t-HfO<sub>2</sub> (110) slab in vacuum (P42/nmc, 6 cation layers), Miller indices referred to a 3.6 × 3.6 × 5.2 Å cell, 1 NH<sub>3</sub> adsorbed per 26 Å² surface cell on each side | one-shot HSE06 on r²SCAN+rVV10 orbitals and geometries (remark: not checked against measurements; the film left that phase as it relaxed, and what it became depends on the search) | surface excess energy per unit area relative to the parent crystal and gaseous NH<sub>3</sub> at 0 K, averaged over both sides: 0.321 J/m^2 | E<sub>rel</sub> w.r.t. monoclinic P21/c bulk and NH<sub>3</sub>(g) at 0 K: 242.2 meV per cation
t-ZrO<sub>2</sub> (100) slab in vacuum (P42/nmc, 6 cation layers), bare slab, Miller indices for a 3.6 × 3.6 × 5.2 Å cell | r²SCAN+rVV10 (remark: not checked against measurements; the film left that phase as it relaxed, and what it became depends on the search) | surface excess energy per unit area relative to the parent crystal, averaged over both sides: 1.527 J/m^2 | E<sub>rel</sub> (reference: bulk monoclinic P21/c): 655.1 meV per cation | absolute difference in E<sub>vac</sub> between the top and bottom surfaces: 0.00 eV
a free-standing (001) film of 8 cation layers cut from polar orthorhombic (Pca21) Hf0.5Zr0.5O2, polar axis c, Hf and Zr in alternate planes, with 2 × (O replaced by 2 F) on each face per 26 Å² cell, faces named by its polarization as cut | one-shot HSE06 on r²SCAN+rVV10 orbitals and geometries (remark: not checked against measurements; the film left that phase as it relaxed, and what it became depends on the search) | excess energy normalised to surface area, averaged over both sides, taking the crystal and free HF and H<sub>2</sub>O at 0 K as zero: -1.576 J/m^2 | relative energy ΔE with the bulk m-phase (P21/c) and isolated HF and H<sub>2</sub>O at 0 K as reference states: -258.5 meV per cation